Li2Hg3Cd6GeTe4Se8 in P222 by r2SCAN+rVV10 -> net magnetic moment μ 0.0 μ_B/atom
F1 O2 V1 in No. 14 by r2SCAN+U+rVV10 -> shear modulus μ 29 GPa, E-modulus 63 GPa